First-principles data

Task: estimate the rev-vdW-DF2 result for VSSe (Cm, no. 8) (ferromagnetic).
Answer: formation energy per atom -0.88 eV atom⁻¹

Task: estimate the DFT-PBEsol result for RuGaO3 (R-3) (on the lattice of RuAlO3).
Answer: calculated energy gap 0.00 eV

Q: What does DD-PBE0+SOC give for ordered Hf₀.₂₅Ti₀.₇₅O₂ (P422, no. 89)?
A: The calculated energy gap is 3.65 eV.

Task: estimate the SevenNet-l3i5 (machine-learned potential) result for Ir₂YP₂ (P4/nmm, no. 129).
Answer: isotropic shear modulus μ (Hill approximation) 46.77 GPa, aggregate Young's modulus Y (VRH) 129.3 GPa, stiffness matrix element C11 237.0 GPa, stiffness matrix element C12 164.7 GPa, stiffness matrix element C13 147.2 GPa and stiffness matrix element C33 252.5 GPa